DFT results

1. hexamethyldisiloxane adsorbed on α-cristobalite SiO2(101) with 4.9 single silanols per nm², coverage 0.61 per nm², intact: r²SCAN+rVV10 d$_{min}$(H···O) for O-H···O hydrogen bonds donated by the surface 1.75 Å, largest change in Si-O bond length on adsorption 0.031 Å, largest change in Si-C bond length on adsorption -0.011 Å